Compound	Symmetry	System	Theory	Result
VNb3C2N2	R-3m, #166	-	DFT-r2SCAN	volume 10 Å³/atom
orthorhombic copper germanium selenide	-	-1% isotropic strain within the (010) plane	WC	density of states within about 0.2 eV of the Fermi level 0.143 states/eV per atom